DFT results

When KNaThF6 in P-3, trigonal is calculated with r²SCAN, the rms displacement along one axis at 298 K (K) is 0.123 Å, the rms displacement along one axis at 298 K (Na) is 0.141 Å, the rms displacement along one axis at 298 K (Th) is 0.083 Å and the rms displacement along one axis at 298 K (F) is 0.119 Å. We ran r²SCAN on LiDyS2 in R-3m, rhombohedral and found that its rms displacement along one axis at 298 K (Li) is 0.194 Å, its rms displacement along one axis at 298 K (Dy) is 0.088 Å and its rms displacement along one axis at 298 K (S) is 0.090 Å.